GaAlS3 in C2/m, neutral S vacancy (next to 3 Al and 1 Ga), 30-atom cell, from the pure elements
functional: SevenNet-l3i5+D3(BJ) (machine-learned potential)
energy of formation: 2.86 eV

B1 lead monosulfide, neutral vacant sulfur site (Va_{S}), 32-atom host supercell, S-rich regime
functional: PBEsol
energy of formation: 2.09 eV

Hf2Ti4C3N3 in C2, monoclinic, neutral vacant carbon site (Va_{C}) (site 2 of 3), 36-atom simulation cell, with respect to the elemental phases
functional: PET-MAD-S 1.6 (machine-learned potential)
energy of formation: 1.54 eV

Ti4Nb3Al9 in P4/mmm, neutral Al-on-Ti antisite (site 2 of 3), 32-atom cell, from the pure elements
functional: MS2
remark: doubtful: it includes the strain energy of another functional's geometry
energy of formation: 0.06 eV

Ga4P3As in P-4m2, neutral Ga-on-P antisite (site 2 of 2), 32-atom cell, from the pure elements
functional: PBE
remark: doubtful
energy of formation: 2.21 eV

C15 Laves phase TaV2, neutral vacant tantalum site (Va_{Ta}), 24-atom host supercell, Ta-rich regime
functional: PBEsol
energy of formation: 5.71 eV

NbWSe4 in P-6m2, hexagonal, neutral tungsten on the selenium site (W_{Se}) (next to 3 Nb), 24-atom simulation cell, with respect to the elemental phases
functional: optB88-vdW
remark: doubtful: it includes the strain energy of another functional's geometry
energy of formation: 4.30 eV

Mo2S3Se in P-3m1, neutral Mo vacancy (next to 3 S and 3 Se), 36-atom cell, from the pure elements
functional: PBE+D3(BJ)
energy of formation: 5.75 eV